Simulation summary

Compound	Case	Theory	Remark	est. post-escape outward K.E. of ZnCl (recoil energy 13.2 eV) [eV]
rearranged form of amorphous InGaZnO4 with OH, then modified (OH replaced by Cl: 6.9 per nm²)	recoil ejection of ZnCl from the surface, kick along the outward normal to the group ZnCl as a whole with ligands that it shared with its neighbours, which has 3 Zn-O, 1 Zn-Cl and 2 Cl-Zn bonds to the surface and whose Zn lies 1.70 Å below the highest atom, 1.16 nm² cell at 0 K	r2SCAN molecular dynamics	not checked against measurements; a learned potential made the glass	0.68